Calculated properties

binary-encounter-Bethe (BEB) theory on G0W0 levels//ωB97X-D3(BJ) predicts that gaseous TiCl4(OH2) (name: aquatetrachlorotitanium) (remark: not checked against measurements) has a k_iz (Maxwellian, T_e = 2 eV) of 3.4e-16 m³/s, a k_iz (Maxwellian, T_e = 3 eV) of 3.4e-15 m³/s, a k_iz (Maxwellian, T_e = 5 eV) of 2.5e-14 m³/s and a k_iz (Maxwellian, T_e = 10 eV) of 1.4e-13 m³/s.
harmonic transition-state theory on optB88-vdW//rev-vdW-DF2 predicts that the reaction Ir(EtCp)(chd)* → Ir(EtCp)* + chd* on Ir(100) (chd: 1,3-cyclohexadiene) (remark: the same calculation in rev-vdW-DF2 missed its lab check on barriers; a much lower path may exist; DFT didn't follow the whole path) has a log10(k_rev/s⁻¹) at 300 °C, per site at unit coverages of -44.8 and a log10 of the reactive sticking coefficient at 300 °C of -12.4.
r2SCAN+rVV10 predicts that the etch step (*Ge)(*GeH)2GeF + HCl(g) → (*GeH)2GeClF + *GeH (HCl breaking the Ge-Ge back bond) on Ge(110):H (1 H per top Ge) (simulation box with 1.36 nm² in-plane area) has an interatomic distance between the newly bonded Ge and Cl atoms in the product of 2.18 Å and an interatomic distance between the newly bonded Ge and H atoms in the product of 1.54 Å.
LAK with a full core hole on r2SCAN geometries predicts that an O atom (neighbours Ga at 1.81 Å (which has 4 O), Zn at 1.86 Å (4 O), Zn at 1.93 Å (4 O)) in amorphous InGaZnO_x (In/Ga/Zn molar ratio 1/1/4) (undefected host, quenched structure no. 6, broadening width 1 eV, energies corrected to reproduce the experimental peak in ZnO) (remark: such values missed their lab check; a learned potential made the glass) has an O K-edge onset energy (σ = 0.25 Mb) of 532.35 eV, an O K-edge absorption centroid position in the 528–548 eV window of 538.73 eV, a photon energy of the 1st of 4 absorption maxima at the oxygen K edge of 534.1 eV, a photon energy of O K-edge absorption peak 2 of 4 of 536.7 eV, an O K-edge XANES peak position (peak 3 of 4) of 541.0 eV and a location of the 4th of 4 maxima in the O K-edge absorption cross-section of 542.7 eV.
HSE06//r2SCAN+rVV10 gives the removal of one surface atom as NH3(g) on (10-10) surface of GaN, capped with one NH2 per top-layer Ga and one H per top-layer N, after uptake of 6.1 HCl per nm² (periodic surface cell, 0.99 nm² in area) (remark: not checked against measurements; an upper bound) a ΔE_removal at the most favorable site found, with any ligands drawn from the surface of 0.41 eV.
DFT (r2SCAN) gives an In atom (bonded to 5 O; 3.07 Å from the defect) at interstitial H (charge +1; as a hydroxyl; nearest metals In at 2.6 Å, In at 2.6 Å, Zn at 2.7 Å, Zn at 2.7 Å and In at 3.0 Å) in amorphous InGaZnO_x (In/Ga/Zn molar ratio 5/1/6) (remark: not checked against measurements; a learned potential made the glass; without the cell's charged background, about 0.2 eV higher per unit of positive charge; with the core hole its sign may differ) an initial-state In 1s core-level shift (CLS) from the mean In binding energy in the defect-free film of -0.15 eV and an initial-state In 1s core-level binding energy shift relative to the same atom in the defect-free structure of 0.21 eV.
rev-vdW-DF2 predicts that the band of the antisymmetric C-H stretch of CH3 bonded to N (the higher in wavenumber of 2 such; 6 modes per cell) at the reacting site after the step B-O-H* + Hf(NMe2)4 → B-O-Hf(NMe2)3* + HNMe2 (earlier: BCl3 binds at O-H and loses Cl as HCl, then H2O replaces the grafted group's Cl with OH, releasing HCl (twice)) on α-cristobalite SiO2(101) slab bearing 4.9 single silanols (≡Si-OH) per square nanometer of surface (computational cell 1.6 nm² in area) (remark: the product may have lower forms) has a bond length averaged over the stretching bonds of 1.102 Å.
r2SCAN+rVV10 gives a surface Cu atom (bonded to 9 Cu, and to W of the adsorbate; 0.3 Å below the adsorbate-free surface's top heavy atom) beside the adsorbed product of the step WCl5 → WCl4* + Cl* on clean Cu(100) surface (coverage 0.99 × 10¹⁴ cm⁻²) (remark: may be in another magnetic state; the product may have lower forms) a shortest Cu–Cu bond of 2.35 Å, a length of the longest copper–copper bond of 3.24 Å and a Cu–W bond length to the adsorbate of 2.31 Å.